DFT results

Task: estimate the HSE06 result for MgAl2SnO6 (R3) (remark: doubtful).
Answer: hole effective mass (harmonic mean over directions) 1.696 m₀

Q: What does PBEsol+D3(BJ) give for C10H8N2 (P21/c) (at 3 GPa)?
A: The hole effective mass (harmonic mean over directions) is 2.760 m₀.

Q: What does r²SCAN+D3(BJ) give for C4H11NO2Se (Pmn21) (lattice parameters set to C4H11NO2S values)?
A: The hole effective mass (harmonic mean over directions) is 1.330 m₀.

Q: What does rev-vdW-DF2 give for SnS2 (R-3m) (external pressure of 2 GPa)?
A: The hole effective mass (harmonic mean over directions) is 0.642 m₀.

Q: What does LDA give for BrI (Cmcm)?
A: The hole effective mass (harmonic mean over directions) is 1.622 m₀.

Task: estimate the LDA result for Cd2SiGeP3Bi (P1).
Answer: hole effective mass (harmonic mean over directions) 0.135 m₀

Task: estimate the PBEsol result for ordered Cd0.75Zn0.25Se (R3m).
Answer: hole effective mass (harmonic mean over directions) 0.153 m₀, arithmetic mean of the Voigt and Reuss shear moduli 17.28 GPa, Hill Young's modulus E_H 46.86 GPa, elastic tensor component C11 79.95 GPa and elastic tensor component C12 40.88 GPa

Q: What does TM give for KAlSeS (P-1) (P-1 site ordering, fraction of unlike pairs = 43%) (remark: doubtful)?
A: The hole effective mass (harmonic mean over directions) is 1.524 m₀.

Q: What does optB88-vdW give for C20H28Br2O4 (P21/c) (external pressure of 2 GPa) (remark: doubtful)?
A: The hole effective mass (harmonic mean over directions) is 3.671 m₀.

Q: What does GLLB-SC give for CsCl-type SrSe (Pm-3m)?
A: The hole effective mass (harmonic mean over directions) is 0.430 m₀.

Task: estimate the r²SCAN+SOC result for K2Ga2As3 (P21/c).
Answer: hole effective mass (harmonic mean over directions) 0.412 m₀

Q: What does LDA give for C8H8OSe2 (P-1) (at 1 GPa)?
A: The hole effective mass (harmonic mean over directions) is 2.135 m₀.

Task: estimate the r2SCAN result for Bi2InS4I (C2/m).
Answer: hole effective mass (harmonic mean over directions) 0.783 m₀

Q: What does r²SCAN+rVV10 give for C7H3ClN2O2 (P-1) (+0.75% (001) biaxial strain)?
A: The hole effective mass (harmonic mean over directions) is 2.954 m₀, the strain energy E_s is 0.067 meV atom⁻¹ and the ⟨σ_∥⟩ (tension positive) is 0.139 GPa.

Q: What does PBEsol give for CsCdCoH6 (P312) (at 3 GPa) (remark: doubtful)?
A: The hole effective mass (harmonic mean over directions) is 7.779 m₀.

Task: estimate the PBEsol result for Mg2HfGeO6 (R3) (+3.6% strain along the [0001] axis, no transverse cell relaxation).
Answer: hole effective mass (harmonic mean over directions) 1.532 m₀, strain energy E_s 9.198 meV atom⁻¹ and σ_uniaxial (tensile > 0) 8.126 GPa

Task: estimate the HSE06 result for NaLiScSbS4 (P2/m) (remark: doubtful).
Answer: hole effective mass (harmonic mean over directions) 0.320 m₀

Task: estimate the r²SCAN+D4 result for C22H14N2O2S (C2/c) (+1.6% (100) biaxial strain) (remark: doubtful).
Answer: hole effective mass (harmonic mean over directions) 6.770 m₀

Task: estimate the rev-vdW-DF2 result for Hf2SnS5Se (P3m1).
Answer: hole effective mass (harmonic mean over directions) 0.306 m₀ and optical transition energy (median) 4.129 eV

Q: What does r2SCAN give for ScBiS3 (R3c) (+2% biaxial strain in the (0001) plane, other dimensions held) (remark: doubtful: two programs disagree under PBEsol)?
A: The hole effective mass (harmonic mean over directions) is 1.036 m₀.

Q: What does HSE06+D3 give for MgGeO3 (P21/m) (uniaxial [010] strain of +3%) (remark: doubtful)?
A: The hole effective mass (harmonic mean over directions) is 2.784 m₀.

Task: estimate the r2SCAN result for Pb4SSe3 (C2/m) (remark: doubtful).
Answer: hole effective mass (harmonic mean over directions) 0.141 m₀

Task: estimate the LDA result for C12H8AgN5O3 (C2).
Answer: hole effective mass (harmonic mean over directions) 3.457 m₀

Task: estimate the r²SCAN+rVV10 result for Na2Ge2Se5 (P21/c) (remark: doubtful).
Answer: hole effective mass (harmonic mean over directions) 2.470 m₀

Q: What does PBEsol+D3(BJ) give for Ga3Se2S (P3m1) (+0.75% (0001) biaxial strain)?
A: The hole effective mass (harmonic mean over directions) is 0.200 m₀, the strain energy E_s is 0.827 meV atom⁻¹ and the ⟨σ_∥⟩ (tension positive) is 0.919 GPa.

Q: What does r²SCAN+D3(BJ) give for C5H4F2OS2 (C2/c) (+1.5% biaxial strain in the (100) plane) (remark: doubtful)?
A: The hole effective mass (harmonic mean over directions) is 3.671 m₀.

Task: estimate the r²SCAN+D3(BJ) result for InAlPAs (P3m1) (uniaxial [1-100] strain of +3%).
Answer: hole effective mass (harmonic mean over directions) 0.237 m₀, strain energy E_s 6.753 meV atom⁻¹ and σ_uniaxial (tensile > 0) 3.063 GPa

Task: estimate the WC result for Rb2TaNbO6 (Imm2) (remark: doubtful).
Answer: hole effective mass (harmonic mean over directions) 1.626 m₀

Task: estimate the PBEsol result for LiSc2BiO6 (R3) (R3 site ordering, fraction of unlike pairs = 12%) (remark: doubtful).
Answer: hole effective mass (harmonic mean over directions) 4.283 m₀

Q: What does r2SCAN give for AuBiTe (C2/c) (remark: doubtful: the gap is so narrow that the bands may be inverted)?
A: The hole effective mass (harmonic mean over directions) is 0.312 m₀.

Task: estimate the r2SCAN result for Nb3VO10 (Pm).
Answer: hole effective mass (harmonic mean over directions) 2.142 m₀

Q: What does r2SCAN give for LiBrI6 (R-3m)?
A: The hole effective mass (harmonic mean over directions) is 1.675 m₀.